amorphous Al2O3 on amorphous InGa3Zn2O8, O atom (bonded to 1 H at 0.98 Å, 1 Ga at 1.91 Å and 1 Zn at 2.04 Å; bonded to the added H; 1.6 Å into the amorphous InGa3Zn2O8 from the interface) at Sn on Ga's site with added H (charge 0; 1.1 Å into the amorphous InGa3Zn2O8 from the interface) in a stack; PBEsol ΔSCF on HSE06 geometries (remark: atoms' shifts narrowly missed their lab check; one small model of the interface); core-level O 1s binding-energy shift (relative to the same atom without the defect): 0.76 eV; initial-state part of the O 1s shift (relative to the same atom without the defect): 0.31 eV; final-state (screening) part of the O 1s shift (relative to the same atom without the defect): 0.45 eV
α-cristobalite SiO2(101) with 4.9 single silanols per nm², band of the antisymmetric W-F stretch of F bonded to W (mixed with the motion of the slab's own bonds; the higher in wavenumber of 2 such; 2 modes per cell) at the reacting site after the step O-SiMe3* + WF6 → O-WF5* + SiMe3F (earlier: SiMe3(NMe2) binds at O-H and loses NMe2 as HNMe2), 1.6 nm² cell; r²SCAN+rVV10 (remark: the product may have lower forms); mean length of the stretching bonds: 1.849 Å; Cartesian force constant between the bond's two atoms (along the bond): 26.2 eV/Å²
zincblende SiGe, Sn on the Ge site complexed with a H interstitial, an ordered alloy, charge 0, spin 1/2, about C3v symmetry, nucleus: Ge with 4 Si at 2.39 to 2.41 Å and 1 H at 2.74 Å, 3.88 Å from the atom with the most spin, mean of 3 alike; DD-PBE0 on HSE06 geometries (remark: this charge is never the stable one; sensitive to the k-mesh; rough, as it's sensitive to the k-mesh; the isotropic part lacks core polarization); isotropic ⁷³Ge hyperfine coupling a: -8.45 MHz; axial ⁷³Ge hyperfine coupling b (A∥ = a + 2b): -1.55 MHz
Ir (Fm-3m), cleavage through a sheet of interstitial H in the (111) plane, 5.21 H per nm² or 1 per 3 primitive cells of the plane, neutral cell, cut between atomic planes 2.22 Å apart; r²SCAN+rVV10 on r²SCAN geometries; change in the relaxed work of separation per H atom (its segregation energy from the crystal to the new surface, negative if it embrittles): -1.62 eV; relative change in the relaxed work of separation (from the pure crystal's): -22.8 %
ZnInGaO4 (R3m, #160), As interstitial, ordered host, 1×10²⁰ defects per cm³ in charge state +3, excluding free-carrier scattering; PBEsol (partly with r²SCAN force constants) + T-matrix and Boltzmann transport (remark: the same calculation in r2SCAN missed its lab check on dopants that give free carriers; the defect's scattering is probably a little low; the real, disordered material conducts heat much less well; rough, as an atom is too loosely held to be harmonic); lattice thermal conductivity at 300 K (perpendicular to c): 13.5 W/(m K); lattice thermal conductivity at 300 K (along c): 8.89 W/(m K)
product complex for the gas-phase ligand-exchange reaction IrCl3 + AlI3 → IrCl2I + AlClI2, triplet spin state; PBE0-D3(BJ)//ωB97X-D3(BJ) (remark: not checked against measurements; strong spin-orbit coupling is left out); enthalpy at 298 K relative to the separated reactants: -241.9 kJ/mol
Si(111):Cl (1 Cl per top Si), etch step (*Si)3SiCl + H2O(g) → (*Si)3Si(OH) + HCl(g) (H2O replacing Cl), 1.15 nm² slab model; rev-vdW-DF2//r²SCAN+rVV10 (remark: not checked against measurements); adsorption energy before reaction (negative if bound): -0.11 eV; reaction energy (from the separated reactants to the separated products): 0.14 eV; reaction energy (from the separated reactants to the adsorbed products, before desorption): -0.12 eV; desorption energy of the gaseous product: 0.25 eV
thermally driven molybdenum ALD on (321)-oriented Mo with (η5-C5H5)2MoH2, O2 and H2 pulsed in that order, doses: 10 Pa for 2 s then 100 Pa for 10 s then 100 Pa for 10 s, with 5 s purges; a mean-field microkinetic model on optB88-vdW//rev-vdW-DF2 (worse than guessing on published processes) (remark: this model missed its lab check; every site acts as a step edge in the model; the precursor already loosens a ligand as it lands; the model has no sink for the precursor's carbon, so any that stays limits growth; saturation is unsure, as dense layers rebuild the surface; self-limited growth, with solid MoO2 favoured); net Mo growth per cycle (100 °C): 0.38 atoms/nm²
RuSi (Pm-3m, #221), dissolved La, element-rich limits at μi = μi(pure element) or where a vacancy formation energy reaches zero, other compounds neglected; PBEsol on r²SCAN geometries (remark: the same calculation in r2SCAN missed its lab check; this route is in doubt); equilibrium activation energy of diffusion by Ru vacancies, from its most stable site (Ru-rich): 6.93 eV; equilibrium activation energy of diffusion by Ru vacancies, from its most stable site (Si-rich): 4.17 eV
N_O near the a-Al2O3/a-In3GaZn2O8 interface, d_int = 2.4 Å (in a-In3GaZn2O8, from interface #1); HSE06 hybrid DFT (remark: one site in one model; a metastable level; the glass itself may hold the carrier; includes a wider rearrangement of the stack; its depth differs with its charge; this method missed its lab check); transition level above valence band of amorphous In3GaZn2O8 (+5/+4): 2.03 eV
parallel-aligned 2L GaS under interlayer sliding from AbbA-BccB to AbbA-CaaC stacking, 2 GPa out-of-plane compression, bottom-to-top site notation, anions capitalized; rev-vdW-DF2 (remark: not checked against measurements); energy of a shear domain wall (Frenkel-Kontorova model): 0.997 eV/nm; energy of a tensile domain wall (Frenkel-Kontorova model): 1.605 eV/nm; width of a tensile domain wall (Frenkel-Kontorova model): 4.75 nm
amorphous multicomponent oxide with In, Ga and Zn cations in a mole ratio of 5:1:6, Zn atom (with a share of the trapped electrons; neighbours O at 1.92, 2.04 and 2.36 Å; nearest metal Zn at 2.43 Å; 1.55 Å from the defect) at an O vacancy with one H 2.4 Å away (charge -1; as H on metal; the missing O was bonded to 1 In and 2 Zn; the metals nearest to the vacant site are Zn at 1.5 Å, Zn at 1.6 Å, In at 2.4 Å, Zn at 2.8 Å and Zn at 2.9 Å); r2SCAN meta-GGA (remark: a learned potential made the glass; it may ionize in a larger cell; metals trap two of the electrons, and in HSE06 such forms are almost never as stable as charge +1); gain of s electrons in the atom's sphere (relative to the same atom without the defect): 0.09